Compound; Case; Functional; Remark; Result
amorphous indium-gallium oxide (1:2 In:Ga); "O atom (bonded to 1 In and 2 Ga; 2.71 Å from the defect) at an O vacancy holding one H (charge -1; as H on metal; the missing O was bonded to 4 Ga; nearest metals Ga at 1.7 Å, Ga at 2.0 Å, Ga at 2.2 Å, Ga at 2.2 Å and Ga at 3.3 Å)"; HSE06 on r²SCAN geometries; "such values missed their lab check; a learned potential made the glass; it may ionize in a larger cell; metals trap two of the electrons, and in HSE06 such forms are almost never as stable as charge +1"; oxygen-17 quadrupolar coupling C_Q 5.53 MHz
gas-phase ion-pair formation e⁻ + SiMeI → SiI⁺ + CH3⁻ + e⁻; -; r²SCAN-D4//ωB97X-D3(BJ); not checked against measurements; thermochemical threshold E_th(0 K) 10.25 eV